Computed values

Within MACE-MPA-0 (machine-learned potential), AgCd2GaTe4 [No. 121] is found to have a shear modulus (Hill average) of 12.84 GPa, a Young's modulus (Hill average) of 34.24 GPa, an elastic constant C11 of 45.39 GPa, an elastic constant C12 of 28.72 GPa, an elastic constant C13 of 29.61 GPa and an elastic constant C33 of 42.10 GPa.